First-principles data

Within PBEsol, configuration 205320 of the defect with charge +1 formed by adding 1 N and 3 H to α-quartz SiO2 is found to have an energy relative to the starting structure of -0.58 eV.
GaN: GaN with 2 Mg, 1 O and 2 H added, and 2 Ga and 1 N removed, in charge state −1, structure 9b05ce was studied in PBEsol, where its energy relative to the starting structure equals -1.28 eV.
Within PBEsol, SiC: 4H-SiC with 3 C added, in charge state +1, structure 2cd7c0 is found to have an energy relative to the starting structure of -1.82 eV.
HfO2: polar orthorhombic HfO2 with 3 Si and 1 H added, and 3 Hf removed, in charge state −1, structure 26fbf4 was studied in PBEsol, where its energy relative to the starting structure equals -1.27 eV.
Within PBEsol, Ru: the Ru(0001) surface with 3 N and 3 H added, and 1 Ru removed, structure 624d21 is found to have an energy relative to the starting structure of -0.49 eV.
Within DFT-r2SCAN, Si: silicon with 1 As and 1 C added, and 3 Si removed, structure 48d9d9 is found to have an energy relative to the starting structure of -0.62 eV.
WSe2: monolayer WSe2 with 3 Si added and 2 Se removed, structure 0bdd84 was studied in PBEsol, where its energy relative to the starting structure equals -2.08 eV.
Al2O3: α-Al2O3 with 1 Mg and 2 H added, and 1 Al removed, in charge state +1, structure b574e9 was studied in DFT-r2SCAN, where its energy relative to the starting structure equals -0.79 eV.
ZrO2: monoclinic ZrO2 with 1 C, 1 N and 1 H added, and 1 O removed, structure 9e8b11 was studied in PBEsol, where its energy relative to the starting structure equals -2.89 eV.
MgO: MgO with 1 B and 1 N added, and 2 Mg and 1 O removed, in charge state −2, structure 35ee6f was studied in PBEsol, where its energy relative to the starting structure equals -0.38 eV.
MoS2: monolayer MoS2 with 1 Ni and 3 O added, structure 9b63f1 was studied in DFT-r2SCAN, where its energy relative to the starting structure equals -4.74 eV.
Ge: germanium with 1 B, 1 C and 1 H added, and 2 Ge removed, structure 6b3267 was studied in DFT-r2SCAN, where its energy relative to the starting structure equals 0.14 eV.